DFT results

compound; system; functional; remark; result
hydroxylated hexagonal La2O3(0001) with a surface OH concentration of 10.0 × 10¹⁴ cm⁻²; C atom (bonded to O and 2 C) of intact adsorbed acetylacetone (enol), surface coverage 0.83 nm⁻²; PBEsol ΔSCF on r²SCAN+rVV10 geometries; "not checked against measurements; one of several forms of this termination; the surface is metastable, as it has a lower form; at best metastable, as a reacted form is lower; a bond of the surface opens; a little less sure, as it converged slowly"; C 1s core-electron binding energy shift (ΔCEBE) relative to C attached to O and 2 C in gas-phase 2,4-pentanedione, with bond lengths to heavy atoms of 1.31, 1.38 and 1.49 Å -2.90 eV
hydroxylated α-Al2O3(0001) (15.3 bridging OH/nm²); "C atom (in C4H13AlN; bonded to 3 H and N; one of 2 alike) of the adsorbed product of the step O-H* + AlH3(NEtMe2) → O-AlH2(NEtMe2)* + H2, surface coverage 0.73 nm⁻²"; HSE06 ΔSCF on r²SCAN+rVV10 geometries; "not checked against measurements; the product may have lower forms"; core-level C 1s binding-energy shift (relative to C bonded to 3 H and N in gaseous AlH3(NEtMe2)) -1.81 eV
pristine ruthenium (0001) substrate; C atom (bonded to H and 2 C, and to 2 Ru of the surface) of intact adsorbed ZrCp(NMe2)3, surface coverage 0.99 nm⁻²; r²SCAN ΔSCF on r²SCAN+rVV10 geometries; "not checked against measurements; partly dissociated, with a bond stretched by over 18%"; "core-level C 1s binding-energy shift (relative to C bonded to H, 2 C and Zr in gaseous ZrCp(NMe2)3, after adding the adsorbate-free surface's work function) -0.41 eV; initial-state part of the C 1s shift (relative to C bonded to H, 2 C and Zr in gaseous ZrCp(NMe2)3, after adding the adsorbate-free surface's work function) 2.28 eV; final-state (screening) part of the C 1s shift (relative to C bonded to H, 2 C and Zr in gaseous ZrCp(NMe2)3, after adding the adsorbate-free surface's work function) -2.69 eV"
(0001) face of beta-Si3N4 bearing 6.0 NH2 and 6.0 NH species per square nanometre; "C atom (in C5H13O2Si; bonded to 3 H and O; 2.1 Å above the adsorbate-free surface's top heavy atom) of the adsorbed product of the step N-H* + Si(nPr)(OMe)3 → N-Si(nPr)(OMe)2* + MeOH, surface coverage 0.67 nm⁻²"; PBEsol ΔSCF on r²SCAN+rVV10 geometries; "not checked against measurements; the product may have lower forms"; core-level C 1s binding-energy shift (relative to C bonded to 3 H and O in gaseous Si(nPr)(OMe)3, a mean over 3 such atoms) -1.58 eV
pristine tantalum (110) substrate; "C atom (in CH3In; bonded to 3 H and In) of reacted InMe3 (split into CH3In (on Ta) and 2 × CH3 (on Ta)), surface coverage 0.81 nm⁻²"; PBEsol ΔSCF on r²SCAN+rVV10 geometries; "not checked against measurements; other products may be lower; a charge-transfer final state, so the main line may lie higher"; C 1s CLS (ref.: C bonded to 3 H and In in InMe3 gas, WF of adsorbate-free surface added) -0.83 eV
SiO2 on (1-100)-oriented SiC (4H polytype); "C atom (bonded to 1 C at 1.73 Å and 3 Si at 1.90 to 2.00 Å; bonded to the added C; 1.2 Å into the 4H-SiC from the interface) at C on Si's site (charge 0; 2.0 Å into the 4H-SiC from the interface) in a stack"; HSE06 ΔSCF; "atoms' shifts narrowly missed their lab check; one small model of the interface"; C 1s CLS vs. the mean BE inside defect-free 4H-SiC 0.83 eV
unfunctionalized (10-10) face of ZnO in the wurtzite structure; "C atom (in CH3O; bonded to 3 H and O) of the adsorbed product of the step MeOH → OMe* + H* (MeOH dissociates at a bond to H), surface coverage 0.75 nm⁻²"; HSE06 ΔSCF on r²SCAN+rVV10 geometries; "not checked against measurements; the product may have lower forms"; C 1s core-level shift (CLS) with respect to carbon bonded to 3 H and one O in the free methanol molecule -1.61 eV
a-HfO2 (6.7 F/nm²); "C atom (bonded to 3 H and C; one of 2 alike) of intact adsorbed iPrOH, surface coverage 0.84 nm⁻²"; PBEsol ΔSCF on r²SCAN+rVV10 geometries; "not checked against measurements; one small patch, and a learned potential made the glass; the surface is metastable, as it has a lower form; a bond of the surface opens"; C 1s chemical shift with respect to C bonded to 3 H and C in isopropyl alcohol vapor, averaged over 2 atoms 0.13 eV